Computed values

Formula & Space group & Theory & Calculated E_g [eV] \\
\hline
ZrPt2In & No. 131 & HSE06 & 0.00 \\